Simulation summary

Co substituting for Ir in MgNbIrNi in F-43m (1 in 8) was studied in AM05 (remark: doubtful: it includes the strain energy of another functional's geometry), where its substitution energy E_sub equals 1.00 eV.
Within r2SCAN, the neutral Cl vacancy (site 1 of 2) in tetragonal Fr2AsCl5 in I4mm (32-atom supercell, referenced to the pure elements) is found to have a formation energy of 2.10 eV.
A Zn substitutional on Te in hexagonal gallium monotelluride in P63/mmc (substitution level 1/16) was studied in r2SCAN+D3(BJ), where its substitution energy E_sub equals 2.66 eV.
A Sn substitutional on In in tetragonal Sc3AuIn2 in P4/mmm (substitution level 1/8) was studied in optB88-vdW (remark: doubtful: it includes the strain energy of another functional's geometry), where its substitution energy E_sub equals -0.26 eV.